- ordered W0.75Mo0.25Se1.75Te0.25 in Cm, Ta at the W position (TaW) (site 1 of 3), on 1 of 6 sublattice sites: vdW-DF2 (remark: doubtful: it includes the strain energy of another functional's geometry) substitution energy -0.82 eV
- ordered Ta0.5Nb0.5W in P2/m: WC density of states within about 0.4 eV of the Fermi level 0.679 states/eV per atom
- face-centered tetragonal In (0 0 1) surface, d_slab = 10.8 Å: GGA-PBEsol (remark: doubtful) density of states within about 0.2 eV of the Fermi level 0.615 states/eV per atom
- ordered MoS0.25Se1.75 in P3m1, Sb at the Mo position (SbMo) (site 1 of 4), 25% Sb substitution: r2SCAN+D3(BJ) computed gap between filled and empty levels 0.000 eV
- Hf2PS2Cl, sheet: GGA-PBEsol (remark: doubtful) ionization energy 5.34 eV
- Ag2W3 (0 1 0) surface in Fmmm, d_slab = 4.4 Å: GGA-PBEsol surface energy 2.14 J/m2
- WMoTe4 in Pmn21, sheet, 4 layers: DFT-LDA (remark: doubtful) work function 4.71 eV
- Pb3SeTe2 in P-3m1: DFT-LDA (remark: doubtful: it includes the strain energy of another functional's geometry) formation energy -0.40 eV/atom
- ordered HfSn0.5Si0.5O4 in Cmm2, neutral O vacancy defect (VO) (site 4 of 4), supercell size: 24 atoms, reference: pure elements: LAK (remark: doubtful: it includes the strain energy of another functional's geometry) formation energy 4.71 eV
- Pt2Ni4FeMn in I4/mmm: GGA-PBEsol volume 12.1 Å³/atom
- TiO2 in P3_121, N at the O position (NO), on 1 of 18 sublattice sites: PBE0 (remark: doubtful) computed widest gap near the Fermi level 2.948 eV; vs experimental value: undoped TiO2 (phase not stated): band gap = 3.0 eV (298 K)
- Al12Nb (0 0 1) surface in Im-3, d_slab = 11.4 Å: DFT-LDA density of states within about 0.2 eV of the Fermi level 0.431 states/eV per atom
- Hf6C5N in C2/m: PET-OMAD-S (machine-learned potential) bulk modulus 236 GPa
- ordered In0.5Ga0.5S0.5Se0.5 in R3m, two-dimensional crystal, 1-layer slab: PBE0@PBE ionization energy 6.78 eV
- ordered Cd0.5Zn0.5O (11-20) surface in P3m1, d_slab = 6.8 Å: r²SCAN computed band gap 1.21 eV
- AlGaNAs in Pmm2: GGA-PBE density of states within about 0.4 eV of the Fermi level 0.154 states/eV per atom
- ReWS3Te in P2_1/m: DFT-LDA density of states within about 0.4 eV of the Fermi level 0.381 states/eV per atom
- W2Ti2S5Te3 in Cm: r2SCAN+D3(BJ) density of states within about 0.4 eV of the Fermi level 0.488 states/eV per atom
- WVGe2Si2 in Cmmm: GGA-PBE bulk modulus 175 GPa
- GaIn5Te2Se4 in Cm, two-dimensional crystal, N = 2 layers: PET-OMat-S+D3(BJ) (machine-learned potential) cleavage energy 0.32 J/m2
- ordered Ge0.25Si0.75O2 in P-4, N at the O position (NO) (next to 2 Si), on 1 of 16 sublattice sites: MS2 computed widest gap near the Fermi level 2.866 eV, computed gap between filled and empty levels 1.800 eV
- ordered Mg0.5Zn0.5O in R-3m, neutral F interstitial (F_i), simulation box of 28 atoms: PBE+D3(BJ) net spin moment of the cell 1 μB, largest spin moment on one atom 0.666 μB
- Ti2SiGeO8 in Immm: rigid-ion Morse (force field) transverse speed of sound in a polycrystal 5.483 km/s, elastic Debye temperature 853.2 K
- LiI (10-10) surface in P6_3mc, d_slab = 11.9 Å: GGA-PBE ionization energy 6.57 eV; vs experimental value: LiI (Fm-3m): ionisation energy = 7.3 eV (photoemission threshold)